AMSET without the carriers' screening of phonons (r2SCAN's bands fitted to HSE06's, without spin-orbit coupling) run on W2SbAs3O12 [Pm, monoclinic], temperature: 900, bands: hse06, carriers: electrons, doping: 19 finished: AMSET-calculated electron mobility μe at 900 K = 2 cm²/Vs, second-best-axis μn at 900 K computed with AMSET = 2 cm²/Vs, polar optical phonon (POP) fraction of intrinsic electron scattering at 900 K = 66 %, Fröhlich scattering rate for electrons in the pristine material at 900 K = 581.5 per ps, electron drift mobility μ computed using AMSET at a carrier density of 10¹⁹ cm⁻³ and 900 K = 2 cm²/Vs, electron conductivity σn at 900 K (10¹⁹ electrons/cm³, AMSET) = 2 S/cm
r2SCAN+rVV10 run on AgCuZnSiTe4 [I-4, tetragonal] finished: lowest optical phonon frequency at Γ = 41 1/cm, frequency of the highest optical mode at the Γ point (LO–TO splitting included) = 351 1/cm, Pekar factor 1/ε∞ − 1/ε_0 = 0.0143